DFT results

- alpha-aluminium oxide, germanium substituting for aluminum complexed with silicon substituting for aluminum, charge -1, spin 1/2, about C3 symmetry, nucleus: Al with 6 O at 1.81 to 1.99 Å, 4.09 Å from the atom with the most spin, mean of 3 alike: r²SCAN on HSE06 geometries (remark: this charge is never the stable one; the isotropic part lacks core polarization) isotropic ²⁷Al hyperfine coupling a 1.89 MHz, axial ²⁷Al hyperfine coupling b (A∥ = a + 2b) 0.31 MHz
- LuSi (lutetium monosilicide) (space group Cmcm), anti-site disordering, S_LRO = 0.75, versus 1 for the ordered crystal and 0 for random site occupancy: PBEsol (remark: the lattice partly rebuilt itself on relaxing; a cell changed shape, which a film might not allow; not fully relaxed) root-mean-square displacement of the atoms from their lattice sites 0.66 Å, largest principal strain against the perfect crystal at equal volume (in any cell, uncertain by up to 2 points) 3.0 %